Task: estimate the WC result for cubic VN.
Answer: calculated energy band gap 0.00 eV
As measured, it has a band gap of 0 eV (NaCl type, a metal, no gap).

Task: estimate the LDA result for MgAg2SnTe4 in P-42m (remark: doubtful: it includes the strain energy of another functional's geometry).
Answer: enthalpy of formation -0.16 eV atom⁻¹

Task: estimate the PBEsol result for orthorhombic MgAlGaSe$_4$ in P222 (m/n superlattice, m = 1, n = 1) (remark: doubtful).
Answer: harmonic mean of the directional hole effective masses 1.171 m₀

Q: What does PET-OMAD-S (machine-learned potential) give for tetragonal ZnGa$_2$Se$_4$ in P$\bar{4}$2m?
A: The mean atomic volume is 23.4 Å³ per atom.

Task: estimate the PBEsol result for monoclinic ordered Ba$_{0.5}$Sr$_{0.5}$S$_3$ in Pc (m/n superlattice, m = 2, n = 2).
Answer: electron band mass 0.73 m₀

Task: estimate the PBEsol result for orthorhombic MgIrRuCoC in Pmm2 (m/n superlattice, m = 4, n = 4).
Answer: mean interatomic distance between iridium and its 2 nearest neighbouring atoms 2.024 Å

Q: What does rev-vdW-DF2 give for trigonal BaAt$_2$ in P$\bar{3}$m1?
A: The mean atomic volume is 54.0 Å³ per atom.

Task: estimate the HSEsol result for tetragonal Cd$_4$CoCu$_3$ in P4/mmm.
Answer: calculated energy band gap 0.00 eV